According to hybrid DFT (HSE06), SrCaLa2Ag2Te6 in Pm (remark: doubtful: it includes the strain energy of another functional's geometry) has a mixing enthalpy with respect to P21/m CaLaAgTe$_3$ and P21/m SrLaAgTe$_3$ of 2.425 meV per atom.